Task: estimate the r2SCAN result for the (001) surface plane of Nb$_2$P$_4$O$_{15}$ in P2$_1$ (top layer O, then O, O, O and Nb, from the bulk band edges).
Answer: E$_{vac}$ − E$_{VBM}$ 8.86 eV

Task: estimate the r2SCAN result for the (110) surface plane of orthorhombic nickel diselenide (top layer Se, then Se and 2 Ni, from the bulk band edges).
Answer: E$_{vac}$ − E$_{VBM}$ 5.80 eV

Task: estimate the HSE06 result for the (110) surface plane of cubic distrontium silicide (top layer half a plane of Sr$_2$Si, then Sr$_2$Si, from the bulk band edges).
Answer: E$_{vac}$ − E$_{VBM}$ 3.19 eV

Q: What does r2SCAN give for the (210) surface of BaBeF4 in Pnma (ending in F over F and BaBeF, from the bulk band edges)?
A: The E$_{vac}$ − E$_{VBM}$ is 9.48 eV.

Q: What does r2SCAN+U give for the (010) surface plane of CrBaF$_5$ in P2$_1$2$_1$2$_1$ (top layer half a plane of F, then BaCrF, F, half a plane of F and F, from the bulk band edges)?
A: The E$_{vac}$ − E$_{VBM}$ is 7.09 eV.

Task: estimate the r2SCAN result for the (001) surface plane of In$_2$Cu$_2$Se$_3$S in C2 (top layer Se, then In, from the bulk band edges).
Answer: E$_{vac}$ − E$_{VBM}$ 5.14 eV

Task: estimate the r2SCAN result for the (110) surface plane of Bi$_2$GeO$_5$ in Cmc2$_1$ (top layer Bi, then O and O, from the bulk band edges).
Answer: E$_{vac}$ − E$_{VBM}$ 5.18 eV

Task: estimate the r2SCAN+U result for the (10$\bar{1}$1) surface plane of BiCr$_3$B$_4$O$_{12}$ in R32 (top layer O, then O and Cr, from the bulk band edges).
Answer: E$_{vac}$ − E$_{VBM}$ 6.45 eV

Q: What does r2SCAN give for the (100) surface of CoGeS in P21/c (ending in Ge over Co, from the bulk band edges)?
A: The E$_{vac}$ − E$_{VBM}$ is 4.37 eV.

Q: What does HSE06 give for the (001) surface plane of V$_2$ZnCuO$_7$ in C2 (top layer Zn, then O, from the bulk band edges)?
A: The E$_{vac}$ − E$_{VBM}$ is 7.45 eV.

Task: estimate the HSE06 result for the (001) surface of Sr3ZnCoO6 in C2/c (ending in Sr over O, from the bulk band edges).
Answer: E$_{vac}$ − E$_{VBM}$ 4.98 eV

Task: estimate the r2SCAN result for the (110) surface plane of GaNiTa in F$\bar{4}$3m (top layer half a plane of GaNiTa, then GaNiTa, from the bulk band edges).
Answer: E$_{vac}$ − E$_{VBM}$ 4.56 eV

Q: What does r2SCAN give for the (110) surface plane of common salt (top layer half a plane of NaCl, then NaCl, from the bulk band edges)?
A: The E$_{vac}$ − E$_{VBM}$ is 7.01 eV.
Measurements on NaCl (Fm-3m) find an ionisation energy of 9 eV.

Task: estimate the HSE06 result for the (110) surface plane of Cd$_4$Te$_2$SeS in I$\bar{4}$2m (top layer Cd$_2$Te$_2$, then Cd$_2$SeS, from the bulk band edges).
Answer: E$_{vac}$ − E$_{VBM}$ 6.05 eV

Task: estimate the r2SCAN result for the (110) surface plane of NbCa$_6$O$_8$ in Fm$\bar{3}$m (top layer half a plane of Ca, then 2 O, from the bulk band edges).
Answer: E$_{vac}$ − E$_{VBM}$ 2.75 eV

Task: estimate the r2SCAN+rVV10 result for the (11-1) surface of Cd2Ge2As3P in C2 (ending in P over CdGe, from the bulk band edges).
Answer: E$_{vac}$ − E$_{VBM}$ 5.04 eV

Q: What does r2SCAN give for the (01$\bar{1}$1) surface plane of trigonal potassium germanium fluoride (top layer 2 F, then F, from the bulk band edges)?
A: The E$_{vac}$ − E$_{VBM}$ is 9.48 eV.

Q: What does r2SCAN+U+rVV10 give for the (010) surface plane of CoPO$_3$F·3H$_2$O in P$\bar{1}$ (top layer H, then H and F, from the bulk band edges)?
A: The E$_{vac}$ − E$_{VBM}$ is 5.74 eV.

Task: estimate the HSE06 result for the (331) surface plane of dilithium oxide in Fm$\bar{3}$m (top layer Li, then O, from the bulk band edges).
Answer: E$_{vac}$ − E$_{VBM}$ 5.55 eV

Task: estimate the r2SCAN result for the (103) surface plane of CuBS$_2$ in I$\bar{4}$2d (top layer half a plane of S, then Cu, from the bulk band edges).
Answer: E$_{vac}$ − E$_{VBM}$ 5.83 eV

Q: What does HSE06 give for the (001) surface plane of beryllium selenide in P4$_2$/mnm (top layer BeSe, then BeSe, from the bulk band edges)?
A: The E$_{vac}$ − E$_{VBM}$ is 6.31 eV.

Q: What does r2SCAN give for the (11-20) surface of BaSn3O4 in P-62c (ending in half a plane of Sn over half a plane of O, half a plane of Sn and BaO, from the bulk band edges)?
A: The E$_{vac}$ − E$_{VBM}$ is 4.24 eV.

Q: What does HSE06 give for the (010) surface plane of AlAuTe$_2$ in Ibam (top layer Te, then AuAl, from the bulk band edges)?
A: The E$_{vac}$ − E$_{VBM}$ is 5.35 eV.

Q: What does HSE06 give for the (001) surface plane of Ruddlesden–Popper Ti$_2$Sr$_3$O$_7$ in I4/mmm (top layer O, then Sr, from the bulk band edges)?
A: The E$_{vac}$ − E$_{VBM}$ is 4.64 eV.

Task: estimate the r2SCAN+U result for the (01$\bar{1}$2) surface plane of Ni$_5$Ba$_6$O$_{15}$ in R32 (top layer O (out of BaO), then O, Ni, O, 2 Ba (out of Ba$_2$O) and 2 O, from the bulk band edges).
Answer: E$_{vac}$ − E$_{VBM}$ 5.00 eV

Q: What does r2SCAN give for the (100) surface plane of rubidium fluoroborate in Pnma (top layer F (out of 3 F), then B, 2 F (out of 3 F) and F, from the bulk band edges)?
A: The E$_{vac}$ − E$_{VBM}$ is 10.09 eV.

Task: estimate the HSE06 result for the (01-11) surface of Mg3Ta6O11 in P-3m1 (ending in half a plane of Mg over Ta, from the bulk band edges).
Answer: E$_{vac}$ − E$_{VBM}$ 2.96 eV

Task: estimate the HSE06 result for the (11$\bar{2}$0) surface plane of Be$_3$ZnKF$_9$ in P$\bar{6}$c2 (top layer F, then half a plane of Be$_2$F$_4$, F, Be and 4 F, from the bulk band edges).
Answer: E$_{vac}$ − E$_{VBM}$ 11.84 eV

Q: What does r2SCAN+rVV10 give for the (10$\bar{1}$) surface plane of CdMgTe$_2$ in Pm (top layer half a plane of Cd, then Te, from the bulk band edges)?
A: The E$_{vac}$ − E$_{VBM}$ is 5.25 eV.

Task: estimate the HSE06 result for the (001) surface of Te3SeO8 in P-1 (ending in O over Se, from the bulk band edges).
Answer: E$_{vac}$ − E$_{VBM}$ 6.76 eV

Q: What does HSE06 give for the (101) surface plane of Fe$_2$Ba$_3$O$_5$Te in P4/mmm (top layer half a plane of BaTe, then O, from the bulk band edges)?
A: The E$_{vac}$ − E$_{VBM}$ is 3.59 eV.

Q: What does r2SCAN+U give for the (10$\bar{1}$1) surface plane of double perovskite FeCoLa$_2$O$_6$ in R$\bar{3}$ (top layer half a plane of LaO, then O and Fe, from the bulk band edges)?
A: The E$_{vac}$ − E$_{VBM}$ is 5.08 eV.